DFT results

Crystal	Symmetry	System	Theory	Remark	E_form [eV]
CuAuPt4	P4/mmm	point defect Va_Cu^{0}, 24-atom simulation cell, with respect to the elemental phases	PBEsol	-	1.62
Al2Ga5As5Sb2	P1	point defect Al_As^{0} (site 3 of 5), 28-atom simulation cell, with respect to the elemental phases	PBEsol	doubtful	2.64
Zn2MgTe3	I-4m2	point defect F_i^{0}, 30-atom simulation cell, with respect to the elemental phases	HSE06	doubtful: it includes the strain energy of another functional's geometry	-2.40
beta-silver tetraiodomercurate	-	point defect Va_Hg^{0}, 35-atom simulation cell, with respect to the elemental phases	r2SCAN	-	2.16
Al5Mg7Ba	Cm	point defect Va_Mg^{0} (next to 6 Al, 1 Ba and 7 Mg), 26-atom simulation cell, with respect to the elemental phases	HSE06	doubtful: it includes the strain energy of another functional's geometry	1.02
NiRh4	I4/mmm	point defect C_i^{0}, in the rhodium-rich limit, using a cell of 25 atoms	AM05	doubtful: it includes the strain energy of another functional's geometry	0.40
InCsBr2	C2/c	point defect Va_Br^{0}, 32-atom simulation cell, with respect to the elemental phases	r2SCAN	-	3.35
Ge9Si7	Cm	point defect Va_Ge^{0} (site 3 of 9), in the silicon-rich limit, using a cell of 48 atoms	r2SCAN	-	3.41
In6N5As	Cm	point defect Va_N^{0} (site 2 of 3), 36-atom simulation cell, with respect to the elemental phases	OFR2	doubtful: it includes the strain energy of another functional's geometry	1.28
Hf4SiN3	P63/mmc	point defect Va_Hf^{0} (6-fold site), 48-atom simulation cell, with respect to the elemental phases	LDA	doubtful: it includes the strain energy of another functional's geometry	3.07
Zn4S2SeTe	P3m1	point defect Va_S^{0} (site 1 of 4), 48-atom simulation cell, with respect to the elemental phases	r2SCAN	-	4.03
MgZr4Cu	P4/mmm	neutral Zr-on-Cu antisite, 24-atom cell, from the pure elements	HSE06	doubtful: it includes the strain energy of another functional's geometry	2.04
AlCu3Pt	R3m	point defect Va_Cu^{0} (next to 3 Al, 6 Cu and 3 Pt), 35-atom simulation cell, with respect to the elemental phases	PBEsol	-	1.07
SnSi3C2Ge2	Pm	neutral Si vacancy (site 5 of 6), 32-atom cell, from the pure elements	LDA	doubtful: it includes the strain energy of another functional's geometry	2.78
In3Co2Zr3	P31m	point defect Va_Co^{0}, 24-atom simulation cell, with respect to the elemental phases	HSE06	doubtful: it includes the strain energy of another functional's geometry	0.67
Pt3S2Se2Te2	P3m1	neutral S vacancy (site 1 of 2), 36-atom cell, from the pure elements	MACE-MPA-0 (machine-learned potential)	doubtful: it includes the strain energy of another functional's geometry	1.01
Ta3W5C3N5	Pm	neutral C vacancy (next to 3 Ta and 2 W), 32-atom cell, from the pure elements	TM	doubtful: it includes the strain energy of another functional's geometry	0.87
CoFe4Ge2	R-3m	point defect Co_Fe^{0} (next to 3 Co, 7 Fe and 4 Ge), 28-atom simulation cell, with respect to the elemental phases	PBEsol	-	-0.07
RbCsHOCl	Cm	point defect Va_H^{0}, 30-atom simulation cell, with respect to the elemental phases	HSE06	doubtful: the cell isn't fully relaxed	2.73
FeK2O6I	Fm-3m	point defect Va_O^{0}, 40-atom simulation cell, with respect to the elemental phases	r2SCAN	not the ground state	1.37
Pb4CaS5	I4/m	point defect Ca_Pb^{0}, 40-atom simulation cell, with respect to the elemental phases	PBEsol	-	-3.23
TaZr7C4N4	Pm	point defect O_i^{0}, 32-atom simulation cell, with respect to the elemental phases	r2SCAN	-	-0.49
BiRh2La5	Fmmm	point defect Rh_Bi^{0}, 32-atom simulation cell, with respect to the elemental phases	r2SCAN	-	1.51
Na3PoF	Pm-3m	point defect Va_Na^{0}, 40-atom simulation cell, with respect to the elemental phases	r2SCAN+D4	-	2.39
CdNa6Ge2	C2/m	point defect Va_Ge^{0}, 36-atom simulation cell, with respect to the elemental phases	MS-B86bl	doubtful: it includes the strain energy of another functional's geometry	1.14
SnGe3Si2N8	C2/m	point defect Va_N^{0} (next to 1 Ge, 2 Si and 1 Sn), 28-atom simulation cell, with respect to the elemental phases	PET-OMat-S (machine-learned potential)	-	1.39
Ti3Ir2Zn3	P-62m	neutral Zn interstitial, 24-atom cell, from the pure elements	r2SCAN	-	-0.39
YInAl6N8	Pm	neutral N vacancy (site 2 of 8), 32-atom cell, from the pure elements	r2SCAN	-	5.72
Nb5SiAs2	C2/c	neutral As-on-Si antisite, 32-atom cell, from the pure elements	r2SCAN+SOC	doubtful: it includes the strain energy of another functional's geometry	0.88
Ni2YCaAs2	P-3m1	point defect Va_As^{0}, 24-atom simulation cell, with respect to the elemental phases	r2SCAN	-	4.46
GaIn3Se3S	-	point defect Va_Se^{0} (site 3 of 3) in a sheet, 32-atom simulation cell, with respect to the elemental phases	PBEsol	-	1.75
AuPd14Nb	P4/mmm	point defect Va_Pd^{0} (site 1 of 5), 32-atom simulation cell, with respect to the elemental phases	PBEsol	-	1.77